Simulation summary

rupture of the silicon–oxygen bond of the low-k organosilicate model compound Si(CH$_3$)(OH)$_2$-OSiH$_3$ by HCl in an aqueous medium, 3 more waters included explicitly, 1 mol dm⁻³ etchant with its components already associated, proceeds associatively; PBE0-D3(BJ)/SMD//B3LYP-D4 (remark: this method missed its lab check); Gibbs free energy barrier at 25 °C (largest rise from the reactants or any preceding minimum) 87.9 kJ mol⁻¹; per-bond log10 TST rate (rate in s⁻¹) for 1 M preassociated etchant at T = 25 °C -2.6
aqueous-phase Si–O bond scission by H2O, assisted by H$_3$PO$_4$, in the SiF$_3$–OB(OH)$_2$ cluster model of borosilicate glass, with 3 extra explicit water molecules and 1 M etchant, via an associative route; ωB97M-V/C-PCM//B3LYP-D4 (remark: this method missed its lab check); Gibbs free energy barrier at 25 °C (largest rise from the reactants or any preceding minimum) 57.7 kJ mol⁻¹; log10 of the Eyring rate constant per bond (s⁻¹) at 25 °C and 1 M etchant 2.7